DFT results

Mo3CrC4 (100) (Imm2, no. 44), thickness t = 4.3 Å; PBEsol; E_surf: 3.69 J/m2
Ca2Mg3Ir (P63/mmc), (10-10) surface, 10.2 Å film; r²SCAN; E_surf: 0.72 J/m2
Pd7Al3 (110) (C2/m, no. 12), thickness t = 15.4 Å; MACE-MPA-0 (machine-learned potential); E_surf: 1.62 J/m2
La2CuSi (11-20) (R3m, no. 160), thickness t = 4.2 Å; r²SCAN; E_surf: 0.98 J/m2
Zr6N2O (Pnnm), (001) surface, 9.7 Å film; MACE-MPA-0 (machine-learned potential); E_surf: 1.99 J/m2
MgMnSi (100) (P4/nmm, no. 129), thickness t = 9.5 Å; LDA (remark: doubtful: it includes the strain energy of another functional's geometry); E_surf: 1.91 J/m2
Zr3Ta2C5 (100) (C2/m, no. 12), thickness t = 9.3 Å; r²SCAN+SOC (remark: doubtful: it includes the strain energy of another functional's geometry); E_surf: 4.26 J/m2
Y3AgAl3Ge2 (10-10) (P-62m, no. 189), thickness t = 6.0 Å; PBEsol; E_surf: 1.26 J/m2
Co5CuAl6 (Cmmm), (010) surface, 12.1 Å film; SevenNet-l3i5 (machine-learned potential); E_surf: 1.75 J/m2
In2Ga3As4Sb (I-4m2), (100) surface, 8.4 Å film; PET-MAD-S 1.6+D3(BJ) (machine-learned potential); E_surf: 0.68 J/m2
YZnSbO (100) (P4/nmm, no. 129), thickness t = 8.1 Å; MACE-MPA-0 (machine-learned potential); E_surf: 0.65 J/m2
Fe4CoGa2 (0001) (R-3m, no. 166), thickness t = 17.4 Å; PBEsol; E_surf: 2.99 J/m2